{"compound": "rhombohedral BiSbSe3", "space_group": "R3m, no. 160", "method": "LDA", "atomic volume [A^3/atom]": 26.8}
{"compound": "rhombohedral Zr5C2N3", "space_group": "R-3m, no. 166", "method": "PBE", "D_calc [g/cm3]": 6.920, "⟨d_NN⟩ [Å]": 2.309, "lattice constant a [Å]": 3.287, "lattice parameter c [Å]": 40.18, "mean Zr-site bond distance (CN = 6) [Å]": 2.323}